{"compound": "MgPdGa5", "space_group": "P4/mmm", "method": "DFT (r2SCAN)", "calculated VBM–CBM gap [eV]": 0.00}
{"compound": "LaSbTe", "space_group": "I4/mmm", "method": "r2SCAN+rVV10", "calculated VBM–CBM gap [eV]": 0.00}
{"compound": "BiTiSe2", "space_group": "P2/c", "method": "DFT (r2SCAN)", "calculated VBM–CBM gap [eV]": 0.00}
{"compound": "Cs3K(NO3)2", "space_group": "P-3m1", "method": "DFT (r2SCAN)", "calculated VBM–CBM gap [eV]": 1.77}
{"compound": "Na3CuBr4", "space_group": "I-42m", "method": "hybrid DFT (HSE06)", "calculated VBM–CBM gap [eV]": 3.57}
{"compound": "Cs2RhBr2F4", "space_group": "I4/mmm", "method": "hybrid DFT (HSE06)", "calculated VBM–CBM gap [eV]": 1.71}
{"compound": "FeRh4Ga3", "space_group": "P4/mmm", "method": "DFT (r2SCAN)", "calculated VBM–CBM gap [eV]": 0.00}
{"compound": "C32H30Si2", "space_group": "P-1", "method": "r2SCAN+rVV10", "calculated VBM–CBM gap [eV]": 0.55}
{"compound": "Pb3UO6", "space_group": "Pnma", "method": "DFT (r2SCAN)", "calculated VBM–CBM gap [eV]": 1.71}
{"compound": "Mn4SiO7", "space_group": "P63", "method": "hybrid DFT (HSE06)", "calculated VBM–CBM gap [eV]": 2.43}
{"compound": "SrNb(PO4)2", "space_group": "C2/m", "method": "hybrid DFT (HSE06)", "calculated VBM–CBM gap [eV]": 2.32}
{"compound": "NaBa3SbO6", "space_group": "R-3c", "method": "hybrid DFT (HSE06)", "calculated VBM–CBM gap [eV]": 4.69}
{"compound": "Ca3TaNb3N8", "space_group": "R-3m", "method": "hybrid DFT (HSE06)", "calculated VBM–CBM gap [eV]": 0.00}
{"compound": "Sr2ZnIrO6", "space_group": "I4/m", "method": "hybrid DFT (HSE06)", "calculated VBM–CBM gap [eV]": 1.74}
{"compound": "KVF4", "space_group": "Pna2_1", "method": "r2SCAN+U", "calculated VBM–CBM gap [eV]": 1.86}
{"compound": "Cu(NH3)5F2·NH3", "space_group": "P2_1", "method": "hybrid DFT (HSE06)", "calculated VBM–CBM gap [eV]": 4.09}
{"compound": "Rb3LiTi7O16", "space_group": "P1", "method": "DFT (r2SCAN)", "calculated VBM–CBM gap [eV]": 3.38}
{"compound": "Fe4OF6", "space_group": "C2/c", "method": "r2SCAN+U", "calculated VBM–CBM gap [eV]": 2.39}
{"compound": "C4H6N2O6", "space_group": "P-1", "method": "hybrid DFT (HSE06)", "calculated VBM–CBM gap [eV]": 4.74}
{"compound": "RbTaOCl4", "space_group": "C2", "method": "hybrid DFT (HSE06)", "calculated VBM–CBM gap [eV]": 4.23}
{"compound": "NaTl2BiF6", "space_group": "P21/c", "method": "DFT (r2SCAN)", "calculated VBM–CBM gap [eV]": 4.40}
{"compound": "Ga2O3", "space_group": "R-3", "method": "hybrid DFT (HSE06)", "calculated VBM–CBM gap [eV]": 4.61, "lab value": "Ga2O3 (C2/m): band gap = 4.9 eV (direct)"}
{"compound": "Sr3Ga4Ge2", "space_group": "C2/m", "method": "DFT (r2SCAN)", "calculated VBM–CBM gap [eV]": 0.00}
{"compound": "Sr2YMnO5", "space_group": "Cmc21", "method": "hybrid DFT (HSE06)", "calculated VBM–CBM gap [eV]": 3.20}
{"compound": "LiBaTiF6", "space_group": "C2/c", "method": "r2SCAN+U", "calculated VBM–CBM gap [eV]": 2.05}
{"compound": "InCr2Te4", "space_group": "Fd-3m", "method": "hybrid DFT (HSE06)", "calculated VBM–CBM gap [eV]": 0.00}
{"compound": "SrAg2Zn4", "space_group": "I4/mmm", "method": "DFT (r2SCAN)", "calculated VBM–CBM gap [eV]": 0.00}
{"compound": "KNaZnH4", "space_group": "P2_1/m", "method": "hybrid DFT (HSE06)", "calculated VBM–CBM gap [eV]": 5.23}
{"compound": "NaCuIn2Te4", "space_group": "I-4", "method": "hybrid DFT (HSE06)", "calculated VBM–CBM gap [eV]": 1.32}
{"compound": "SrIn2SnBi2", "space_group": "Pmc2_1", "method": "hybrid DFT (HSE06)", "calculated VBM–CBM gap [eV]": 0.00}
{"compound": "Tl3Bi2InS6", "space_group": "C2/m", "method": "r2SCAN+rVV10", "calculated VBM–CBM gap [eV]": 1.14}
{"compound": "BaRh2In", "space_group": "R-3m", "method": "DFT (r2SCAN)", "calculated VBM–CBM gap [eV]": 0.00}